1. monoclinic ordered Mg₀.₂₅Zn₀.₇₅Se₀.₂₅Te₀.₇₅ in Cm, (010) face, 10.7 Å film: PET-OMAD-S (machine-learned potential) surface energy 0.3 J/m²
2. trigonal TiTa₂Mo₆ in P-31m, substitutional manganese impurity at the molybdenum site (Mn_Mo), 1 in 18: HSE06 substitution energy 2.2 eV
3. tetragonal FeCoPt₂ in I4/mmm, (100) face, 3.8 Å film: r2SCAN net magnetic moment 1.6 μB per atom
4. ordered Ba₀.₇₅Ca₀.₂₅, (110)-oriented film, about 14 Å thick, with Sr for the outermost Ba: HSE06 theoretical band gap 0.0 eV
5. Sr₄Sb₂N, (100)-oriented film, about 10 Å thick (on the ordered crystal's own axes), with Bi for the outermost Sb: PBEsol density of states within about 0.2 eV of the Fermi level 1.055 states/eV per atom
6. tetragonal BaSr₂Zn in P4mm, neutral antisite barium on the strontium sublattice (Ba_Sr) (12-fold site), 32-atom cell: HSE06 density of states within about 0.4 eV of the Fermi level 0.885 states/eV per atom
7. monoclinic Ni₇Si₃ in C2/m: BEEF-vdW density of states within about 0.2 eV of the Fermi level 0.534 states/eV per atom
8. monoclinic In₃P₂As in Pm, neutral indium self-interstitial (Inᵢ), 24-atom cell: r2SCAN (remark: doubtful: the cell, or its vacuum, may be too small for this result) largest shift of a host atom 0.299 Å
9. orthorhombic Nb₂Sn₃ in Cmce, (001) face, 10.6 Å film: r2SCAN work function 4.3 eV
10. tetragonal In₄SnTe₅ in I4/mmm, (100) face, 4.4 Å film: optB88-vdW (remark: doubtful: it includes the strain energy of another functional's geometry) surface energy 0.3 J/m²
11. orthorhombic NiPt₃Ge₂ in Pmc2₁: r2SCAN density 14.56 g/cm³, mean distance to the nearest neighbour 2.428 Å, lattice constant a 3.418 Å, lattice constant b 7.967 Å, lattice constant c 6.611 Å, mean distance from Ni to its 11 nearest neighbours 2.758 Å
12. Y2Co4Si3P in P4mm: PBEsol+DMFT largest lasting moment of a d shell in the paramagnet 0.245 μB, largest instantaneous moment of a d shell 1.380 μB
13. tetragonal W₈Mo in I4/mmm: SCAN+rVV10 density of states within about 0.2 eV of the Fermi level 0.433 states/eV per atom
14. rhombohedral TiNbC in R3m, neutral titanium self-interstitial (Tiᵢ), 24-atom cell, from the pure elements: PBEsol formation energy 4.5 eV
15. monoclinic ordered Sn₀.₄Ge₀.₆Se₀.₈Te₀.₂ in Cm, (010) face, 4.1 Å film: PBEsol theoretical smallest direct gap 0.975 eV
16. monoclinic Bi₂SSeI₂ in Pm: TASK theoretical band gap 2.4 eV
17. rhombohedral Fe₇Rh in R-3m, neutral vacancy on the iron sublattice (V_Fe) (next to 11 Fe and 3 Rh), 32-atom cell: r2SCAN density of states within about 0.4 eV of the Fermi level 0.641 states/eV per atom, spin polarisation near the Fermi level -53.34 %, net spin moment of the cell 78.47 μB, largest spin moment on one atom 3.048 μB
18. tetragonal Hf₂NiSi₂ in P4/mbm: HSE06 (remark: doubtful: it includes the strain energy of another functional's geometry) formation energy -0.8 eV per atom
19. AgCu4Zn5 in P4/mmm, (101) surface, 11.2 Å film: PBEsol density of states within about 0.2 eV of the Fermi level 0.266 states/eV per atom
20. VCoGe in Pnma, (100) surface, 8.9 Å film: r2SCAN work function 3.9 eV
21. monoclinic CdPb₅S₆ in C2/m: r2SCAN formation energy -0.7 eV per atom
22. tetragonal Cs₂IrClBr₅ in I4mm, (100) face, 7.4 Å film: HSE06 electron affinity 5.6 eV
23. orthorhombic WMoIrAg in Pmm2, (010) face, 15.7 Å film: PBEsol surface energy 2.3 J/m²
24. rhombohedral LaBiO₃ in R-3, (10-11) face, 10.2 Å film: PBEsol theoretical smallest direct gap 2.641 eV